r2SCAN+rVV10 run on ferroelectric o-phase (Pca21) Hf0.5Zr0.5O2 (001) layer between two grounded Pt (110) contacts, 8 cation planes thick, ordered alloy, fcc Pt strained to fit the film, abrupt single-domain model, polarization counted from cubic fluorite, polarized from bottom to top, with one O vacancy in the outermost layer at the bottom interface, one per 79 Å², neutral cell, planes counted from the interface that the polarization points away from (remark: not checked against measurements; the electrode is strained by up to 5.7%; an electrode reconstructed) finished: defect-induced Δ(E_band − EF) in cation plane 4 = -0.06 eV, defect-induced Δ(E_band − EF) in cation plane 5 = -0.05 eV, defect-induced Δ(E_band − EF) in cation plane 6 = -0.04 eV